{"compound": "Rb2Co2O5", "space_group": "C2/m, #12", "method": "r²SCAN+U", "maximum on-site magnetic moment [Bohr magnetons]": 2.20, "saturation magnetisation μ_0M_s [T]": 0.00, "magnitude of the spin polarization at the Fermi level [%]": 0.0, "lowest energy among non-FM spin configurations, referenced to FM [meV per magnetic atom]": -41}
{"compound": "KVWCl6", "space_group": "P3", "method": "r²SCAN+U", "maximum on-site magnetic moment [Bohr magnetons]": 2.42, "saturation magnetisation μ_0M_s [T]": 0.00, "lowest energy among non-FM spin configurations, referenced to FM [meV per magnetic atom]": -155}
{"compound": "TlCrF3", "space_group": "C2221, #20", "method": "r²SCAN+U", "maximum on-site magnetic moment [Bohr magnetons]": 3.06, "saturation magnetisation μ_0M_s [T]": 0.00, "lowest energy among non-FM spin configurations, referenced to FM [meV per magnetic atom]": -15}
{"compound": "CaTiF5", "space_group": "C2/c, #15", "method": "DFT (PBE)", "maximum on-site magnetic moment [Bohr magnetons]": 0.68, "saturation magnetisation μ_0M_s [T]": 0.11, "lowest energy among non-FM spin configurations, referenced to FM [meV per magnetic atom]": 0.0}